DFT (r2SCAN) predicts that tetragonal MoSi2(110) ∥ 3C-SiC(111) (Si-terminated) coincidence interface with Al on an Mo site (preferred site, area per solute 0.71 nm², surface cell ratio 4:9, relative rotation 0.1°, residual SiC strain -2% / -2.3%) (remark: an idealized interface, with no sites tried inside the SiC) has a closest Al-Si separation at the solute atom of 2.58 Å, a closest Al-Mo separation at the solute atom of 3.06 Å, a closest Al-C separation at the solute atom of 3.14 Å, a Bader charge on the Al solute atom of 1.55 e and a Voronoi volume VV of solute Al of 15.5 Å³.